rocksalt MgS (100) surface / r²SCAN / surface energy 0.5 J m-2
Ag2SiSe3 (100) surface [P2_1/c, no. 14] / r²SCAN / surface energy 0.3 J m-2